r²SCAN+rVV10 run on H on Se's site in free-standing monolayer 2H-MoSe2 (remark: a lower bound, as the guest's own compounds aren't counted; not checked against measurements) finished: formation energy when neutral (Mo-rich, with H from H2 gas) = 1.38 eV, formation energy when neutral (Se-rich, with H from H2 gas) = 2.40 eV
PBEsol + dilute-defect thermodynamics with r²SCAN vibrations run on Al1 Zr1 (space group Cmcm), interstitial Al (Al_{i}), in an open site, not as a dumbbell, lowest such form found (remark: not checked against measurements) finished: log10 of the equilibrium concentration per lattice site at 400 °C (stoichiometric crystal) = -18.2, log10 of the equilibrium concentration per lattice site at 400 °C (0.2 at.% excess Al) = -15.4, log10 of the equilibrium concentration per lattice site at 400 °C (0.2 at.% excess Zr) = -21.1
B2GP-PLYP-D3(BJ)//ωB97X-D3(BJ) run on gas-phase dissociative electron attachment e⁻ + Nb(NtBu)(OH)2 → Nb(OH)2⁻ + NtBu (remark: not checked against measurements; spin-contaminated) finished: thermochemical threshold energy at 0 K = 5.10 eV
r²SCAN+rVV10 run on t-HfO2 (101) slab in vacuum (P42/nmc, 8 cation layers), indexed on a 3.6 × 3.6 × 5.2 Å cell, in-plane lattice relaxed, with areas as cut, bare (remark: not checked against measurements; the film left that phase as it relaxed, and what it became depends on the search) finished: mean cation Bader charge in cation layer 1 (counted from the surface, mean of both faces) = 2.64 e, mean cation Bader charge in cation layer 2 (counted from the surface, mean of both faces) = 2.64 e, mean cation Bader charge in cation layer 3 (counted from the surface, mean of both faces) = 2.64 e, mean cation Bader charge in cation layer 4 (counted from the surface, mean of both faces) = 2.64 e
r²SCAN on r²SCAN+rVV10 geometries run on Si(100)-(2×1), with one H on each dimer atom, O atom (in C5H13O2Si; bonded to C and Si; one of 2 alike) of the adsorbed product of the step Si-H* + Si(nPr)(OMe)3 → Si-Si(nPr)(OMe)2* + MeOH, coverage 0.85 per nm² (remark: the product may have lower forms) finished: Bader charge of O (ground state) = -1.39 e, Bader charge of O (with the core hole, counting its charge) = -0.80 e, adsorbate's gain of Bader electrons with the core hole (which overstates the charge transfer) = 0.56
r²SCAN+rVV10 run on chlorine-covered silicon (001) 2×1 surface, neutral S atom on Si's site, 2.36 nm² cell finished: mean length of the S atom's bonds to the host (in the third atomic layer (between the dimer rows)) = 2.48 Å, mean length of the S atom's bonds to the host (in the fourth atomic layer (between the dimer rows)) = 2.49 Å, mean length of the S atom's bonds to the host (in the fourth atomic layer (under a dimer row)) = 2.43 Å, mean length of the S atom's bonds to the host (in the sixth atomic layer) = 2.46 Å, mean length of the S atom's bonds to the host (in the ninth atomic layer) = 2.46 Å, mean length of the S atom's bonds to the host (in the top atomic layer, without that site's Cl) = 2.32 Å
PBEsol (partly with r²SCAN force constants) + T-matrix and Boltzmann transport run on c-BP, O-for-P substitution (O_{P}), neutral, 1 unpaired electron (remark: the same calculation in r2SCAN missed its lab check; leaves out scattering by the defect's spin or reorientation; from a small supercell, whose images affect the defect strongly) finished: lattice thermal conductivity at 300 K (1e17 defects/cm³) = 495 W/(m K), lattice thermal conductivity at 300 K (1e18 defects/cm³) = 487 W/(m K), lattice thermal conductivity at 300 K (1e19 defects/cm³) = 426 W/(m K), lattice thermal conductivity at 300 K (1e20 defects/cm³) = 238 W/(m K), lattice thermal conductivity at 300 K (1e21 defects/cm³) = 83.2 W/(m K)
r²SCAN-D4//PBE0-D3(BJ) run on the gas-phase reaction AlCl3(CO) → AlCl3 + CO (remark: this method missed its lab check) finished: bond dissociation enthalpy at 298 K = 56.9 kJ/mol
HSE06 ΔSCF on r²SCAN+rVV10 geometries run on SiO2 (amorphous, dried, strained and exposed Si, free OH: 1.4/nm²), surface O atom (bonded to Si, and to Xe of the adsorbate; 0.8 Å below the adsorbate-free surface's top heavy atom) beside reacted XeF2 (split into FXe (on O) and F (on Si)), coverage 0.69 per nm² (remark: its lab check passed, but had no case like this; one small patch, and a learned potential made the glass; the surface is metastable, as it has a lower form; other products may be lower) finished: core-level O 1s binding energy (from the vacuum level of the adsorbate-free surface, calibrated to one measured line) = 537.41 eV, core-level O 1s binding-energy shift (relative to the substrate's own line) = -0.75 eV
DD-PBE0 run on substitutional N on the O site in amorphous In-Ga-O (In:Ga = 1:1), at an O site originally bonded to Ga at 1.98 Å, Ga at 2.04 Å, In at 2.16 Å, In at 2.54 Å (remark: a learned potential made the glass; not checked against measurements, and a related check on crystals missed; one site in one model) finished: transition level below conduction band (+1/-1) = 1.22 eV, transition level above valence band (+1/-1) = 2.27 eV
HSE06 (relaxed in HSE06) run on interstitial oxygen in amorphous Ga2O3, at a site where it rests at charge 0 as a peroxide ion, with O bonded to Ga at 1.93 Å, Ga at 2.05 Å, and O bonded to Ga at 1.85 Å, Ga at 2.02 Å (remark: a learned potential made the glass; not checked against measurements, and a related check on crystals missed; one site in one model) finished: effective correlation energy U = -0.76 eV
rev-vdW-DF2 on r²SCAN+rVV10 geometries run on amorphous phase of TiO2, reaction Ti-O + H2 → Ti-H + H-O of one molecule with one Ti-O bond, at one 2.22 Å bond picked as typical, with the attacked Ti bonded to 6 O, and the leaving O to 4 Ti at angles of 101°, 109° and 141° to the bond (remark: barely checked against measurements; a learned potential made the glass; other bonds change too; probably about 0.2 eV too low, to judge by coupled cluster on molecules; the search is unsure in glasses with a metal; reducing the cations instead may be far more favourable) finished: activation barrier (from the molecule's lowest state beside the bond) = 1.73 eV